DFT results

MgLa2Ni4Ge3 [P-4m2], neutral Ni-on-La antisite (Ni(La)), 30 atoms per supercell, pure elements as reference | AM05 (remark: doubtful: it includes the strain energy of another functional's geometry) | defect formation enthalpy ΔH_f 4.06 eV
MgIn2GeO6 [R3], neutral vacant In site (Va(In)) (site 2 of 2), 40 atoms per supercell, pure elements as reference | SevenNet-0 (machine-learned potential) | defect formation enthalpy ΔH_f 7.42 eV
SrBiO3 [R-3], (11-20) surface, 9.1 Å film | r2SCAN meta-GGA | VBM depth below vacuum 5.37 eV
NaO2Cl [C2/c], substitutional Se impurity at the Cl site (Se(Cl)), substitution level 1/6 | r2SCAN+D3(BJ) | total spin magnetic moment of the cell 1 μB | maximum spin magnetic moment on a single atom 0.171 μB
Ag8Sn3 [C2/m], (100) surface, 4.5 Å film | DFT (PBEsol) | DOS near E_F (about ±0.2 eV) 0.444 states/eV per atom
ordered Zr0.5Ti0.5Ge0.5Si1.5 [C222_1], neutral vacant Si site (Va(Si)) (10-fold site), 36 atoms per supercell, pure elements as reference | HSE06 hybrid DFT (remark: doubtful: it includes the strain energy of another functional's geometry) | defect formation enthalpy ΔH_f 1.84 eV
Sc2MoGa5 [I4mm] | r2SCAN meta-GGA | formation energy per atom -0.44 eV/atom
Sr3TiAl2O9 [P-3m1], neutral vacant Sr site (Va(Sr)) (site 1 of 2), 45-atom supercell | optB88-vdW | DOS near E_F (about ±0.4 eV) 0.680 states/eV per atom